Calculated properties

formula, functional, remark, result
"a-SiO2 (model C, ε = +2.0%) with O hopping via Ge-BH-Si⁴⁺ across site 48 (Ge substituting for Si⁴⁺, BH for O, θ(Si-O-Si) = 166°)", PET-MAD (a learned potential), -, formation energy (reference: atom in c-Si) -0.0497 eV; energy change ΔE of the diffusion jump -1.09 eV
"boron migrating through the Si⁰-Si³⁺-O linkage (entry 19, Si-Si distance 2.35 Å, Si-O-Si bond angle 140°) of a rough SiO2/Si(001) interface strained by +6.0%", "r2SCAN (CP2K, relaxed)", -, formation energy (reference: atom in c-Si) 1.22 eV; hopping barrier 1.88 eV
atomic oxygen on the Ni monolayer supported on Co(0001) at a strain of +4%, PET-MAD (a learned potential), -, O adatom adsorption energy (1/4 ML) -3.65 eV; oxygen adsorption energy for the coverage step from 1/4 to 1/2 ML -2.82 eV; O adsorption energy (θ = 1/2 → 1 ML) -1.20 eV; ω⊥ of adsorbed O at θ = 1/4 ML 512 cm^-1
O-covered Pd(111) under a strain of +0.6%, "r2SCAN (our DFT code, four layers)", -, O adatom adsorption energy (1/4 ML) -1.62 eV; oxygen adsorption energy for the coverage step from 1/4 to 1/2 ML -0.832 eV
amorphous Ti0.50Si0.50 contact on Si (sample 11) with C in place of the Si atom at site 1 in the film (adjacent to 6 Ti and 2 Si), a tunnelling model on HSE06 + spin-orbit coupling (our DFT code), -, log₁₀(ρc in Ω·cm²) -9.09
O2 with 3/4 ML coadsorbed oxygen on an Os(0001)-supported Re monolayer at -4.25% strain, "BEEF-vdW (Quantum ESPRESSO, free layers: 2, layers: 4)", may be unconverged, work function before O2 adsorption 6.69 eV
O on Ru–Pd–Ru(0001) under +5% strain, the mean of r2SCAN and BEEF-vdW, -, O adatom adsorption energy (1/4 ML) -3.60 eV; ω⊥ of adsorbed O at θ = 1/4 ML 400 cm^-1; surface–subsurface layer swap energy with adsorbed O -0.009 eV atom⁻¹
"O migration along Ge–CH2–Si⁴⁺ (Ge on the Si³⁺ site, CH2 on the O site) in amorphous SiO2 containing an oxygen vacancy (across bridge 42, Si–O–Si angle 155°)", hybrid DFT (HSE06), -, energy change ΔE of the diffusion jump -0.753 eV; hopping barrier 1.81 eV